Calculated properties

Formula, Symmetry, Functional, Result
CaScPt2Ga2, P-3m1, r²SCAN, abs(C_Q) for Sc 1.73 MHz; highest zero-field quadrupole resonance frequency of the Sc nuclei 0.372 MHz; electric field gradient (EFG) V_zz at gallium nuclei 14.4 ×10²¹ V/m²; Ga quadrupolar asymmetry parameter η_Q 0.00; abs(C_Q) for Ga 59.4 MHz; highest zero-field quadrupole resonance frequency of the Ga nuclei 29.7 MHz
LaSbO₄, "P2₁/c, No. 14", r²SCAN, abs(C_Q) for Sb 95.6 MHz; highest zero-field quadrupole resonance frequency of the Sb nuclei 28.6 MHz
Sc₃IrIn₃Sn₂, "P6̄2m, No. 189", r²SCAN, abs(C_Q) for In 284 MHz; highest zero-field quadrupole resonance frequency of the In nuclei 47.2 MHz; electric field gradient (EFG) V_zz at tin nuclei -11.2 ×10²¹ V/m²; Sn quadrupolar asymmetry parameter η_Q 0.00
NaTi₃Bi₅, "P6/mmm, No. 191", r²SCAN+rVV10, abs(C_Q) for Ti 36.0 MHz; highest zero-field quadrupole resonance frequency of the Ti nuclei 7.53 MHz
LaCuPF, "P4/nmm, No. 129", r²SCAN, abs(C_Q) for Cu 1.31 MHz; highest zero-field quadrupole resonance frequency of the Cu nuclei 0.656 MHz; electric field gradient (EFG) V_zz at phosphorus nuclei 0.75 ×10²¹ V/m²; P quadrupolar asymmetry parameter η_Q 0.00; electric field gradient (EFG) V_zz at fluorine nuclei 1.74 ×10²¹ V/m²; F quadrupolar asymmetry parameter η_Q 0.00
NiTcBr6, P-31m, r²SCAN+U+rVV10, abs(C_Q) for Tc 0.124 MHz; highest zero-field quadrupole resonance frequency of the Tc nuclei 0.021 MHz; electric field gradient (EFG) V_zz at bromine nuclei -29.2 ×10²¹ V/m²; Br quadrupolar asymmetry parameter η_Q 0.83; abs(C_Q) for Br 218 MHz; highest zero-field quadrupole resonance frequency of the Br nuclei 121 MHz
layered LiCrO₂, -, r²SCAN+U, abs(C_Q) for Cr 1.13 MHz; highest zero-field quadrupole resonance frequency of the Cr nuclei 0.601 MHz; electric field gradient (EFG) V_zz at oxygen nuclei -1.31 ×10²¹ V/m²; O quadrupolar asymmetry parameter η_Q 0.14; abs(C_Q) for O 0.810 MHz; highest zero-field quadrupole resonance frequency of the O nuclei 0.242 MHz
Yb₂CoRuO₆, "P1̄, No. 2", r²SCAN+U, abs(C_Q) for Ru 27.5 MHz; highest zero-field quadrupole resonance frequency of the Ru nuclei 7.39 MHz
CuScOSe, "P4/nmm, No. 129", r²SCAN, abs(C_Q) for Sc 23.1 MHz; highest zero-field quadrupole resonance frequency of the Sc nuclei 4.96 MHz; electric field gradient (EFG) V_zz at oxygen nuclei 0.47 ×10²¹ V/m²; O quadrupolar asymmetry parameter η_Q 0.00; abs(C_Q) for O 0.288 MHz; highest zero-field quadrupole resonance frequency of the O nuclei 0.086 MHz
Zr2CoRu, P4/mmm, r²SCAN, abs(C_Q) for Co 6.43 MHz; highest zero-field quadrupole resonance frequency of the Co nuclei 1.38 MHz; electric field gradient (EFG) V_zz at ruthenium nuclei 0.82 ×10²¹ V/m²; Ru quadrupolar asymmetry parameter η_Q 0.00; abs(C_Q) for Ru 9.12 MHz; highest zero-field quadrupole resonance frequency of the Ru nuclei 2.74 MHz
LaZnIn₂, "Cmcm, No. 63", r²SCAN, abs(C_Q) for Zn 3.28 MHz; highest zero-field quadrupole resonance frequency of the Zn nuclei 0.889 MHz; electric field gradient (EFG) V_zz at indium nuclei 5.89 ×10²¹ V/m²; In quadrupolar asymmetry parameter η_Q 0.28; abs(C_Q) for In 110 MHz; highest zero-field quadrupole resonance frequency of the In nuclei 18.2 MHz
ScTaB3, Cmcm, r²SCAN, abs(C_Q) for Ta 1131 MHz; highest zero-field quadrupole resonance frequency of the Ta nuclei 242 MHz
TiSb, "P2₁3, No. 198", r²SCAN, abs(C_Q) for Sb 107 MHz; highest zero-field quadrupole resonance frequency of the Sb nuclei 32.0 MHz
SrMg₄Ga₂, "Cmmm, No. 65", r²SCAN, abs(C_Q) for Ga 7.15 MHz; highest zero-field quadrupole resonance frequency of the Ga nuclei 3.58 MHz
RbSrVBr₆, "P3̄1c, No. 163", r²SCAN+U+rVV10, abs(C_Q) for Sr 24.6 MHz; highest zero-field quadrupole resonance frequency of the Sr nuclei 4.10 MHz; electric field gradient (EFG) V_zz at vanadium nuclei 7.06 ×10²¹ V/m²; V quadrupolar asymmetry parameter η_Q 0.00; abs(C_Q) for V 8.88 MHz; highest zero-field quadrupole resonance frequency of the V nuclei 1.90 MHz
ThCoSiC, P4/nmm, r²SCAN, abs(C_Q) for Co 19.0 MHz; highest zero-field quadrupole resonance frequency of the Co nuclei 4.07 MHz; electric field gradient (EFG) V_zz at silicon nuclei -1.60 ×10²¹ V/m²; Si quadrupolar asymmetry parameter η_Q 0.00; electric field gradient (EFG) V_zz at carbon nuclei -0.13 ×10²¹ V/m²; C quadrupolar asymmetry parameter η_Q 0.00
KReO4, I41/a, r²SCAN, abs(C_Q) for Re 181 MHz; highest zero-field quadrupole resonance frequency of the Re nuclei 54.2 MHz; electric field gradient (EFG) V_zz at oxygen nuclei 2.95 ×10²¹ V/m²; O quadrupolar asymmetry parameter η_Q 0.18; abs(C_Q) for O 1.82 MHz; highest zero-field quadrupole resonance frequency of the O nuclei 0.544 MHz
BaPdSn₂Si, "I4mm, No. 107", r²SCAN, abs(C_Q) for Pd 57.8 MHz; highest zero-field quadrupole resonance frequency of the Pd nuclei 17.3 MHz; electric field gradient (EFG) V_zz at tin nuclei 15.7 ×10²¹ V/m²; Sn quadrupolar asymmetry parameter η_Q 0.64; electric field gradient (EFG) V_zz at silicon nuclei -2.81 ×10²¹ V/m²; Si quadrupolar asymmetry parameter η_Q 0.00
Hf₂ZrZn, "P4mm, No. 99", r²SCAN, abs(C_Q) for Zn 5.41 MHz; highest zero-field quadrupole resonance frequency of the Zn nuclei 1.62 MHz
La2Cu3GaSn4, P-4m2, r²SCAN, abs(C_Q) for Ga 21.2 MHz; highest zero-field quadrupole resonance frequency of the Ga nuclei 10.6 MHz
Sc₃Zn₃N, "Fd3̄m, No. 227", r²SCAN, abs(C_Q) for N 0.258 MHz; highest zero-field quadrupole resonance frequency of the N nuclei 0.193 MHz
CoAsS, Pca21, r²SCAN, abs(C_Q) for As 187 MHz; highest zero-field quadrupole resonance frequency of the As nuclei 93.8 MHz; electric field gradient (EFG) V_zz at sulfur nuclei 6.91 ×10²¹ V/m²; S quadrupolar asymmetry parameter η_Q 0.11; abs(C_Q) for S 11.6 MHz; highest zero-field quadrupole resonance frequency of the S nuclei 5.81 MHz
AlB2-type MnB₂, "P6/mmm, No. 191", r²SCAN, abs(C_Q) for B 1.08 MHz; highest zero-field quadrupole resonance frequency of the B nuclei 0.539 MHz
SrZn₄Si₃, "P4/mmm, No. 123", r²SCAN, abs(C_Q) for Zn 4.75 MHz; highest zero-field quadrupole resonance frequency of the Zn nuclei 1.32 MHz